Computed values

interstitial H in amorphous InGaZnO4 of low density (5.53 g/cm³), 168-atom sample no. 8
functional: r2SCAN
remark: a learned potential made the glass; the activation energy is too high, to judge by measurements
migration energy for long-range transport measured from the global-minimum site, charge state +1: 1.42 eV